Computed values

r²SCAN+rVV10 run on α-AlF3(01-12) at its fivefold site, ligand transfer F* + SiCl(CH3)3 → Cl* + SiF(CH3)3, which hands Cl to a top Al atom (originally bonded to 5 F), 1.92 nm² cell (remark: the ligand ends on another atom) finished: final-state Cl-Al distance between the intended bonding atoms = 3.83 Å